{"compound": "Sn2Si3Ge5", "space_group": "R3m", "system": "sheared by +2.25% between the [0001] and [1-100] axes", "method": "r2SCANh", "calculated smallest direct gap [eV]": 0.495, "energy relative to the unstrained cell [meV/atom]": 1.747, "shear stress [GPa]": 1.029}
{"compound": "Pb2CdO2I2", "space_group": "C2/m", "method": "r2SCAN+rVV10", "calculated smallest direct gap [eV]": 2.753}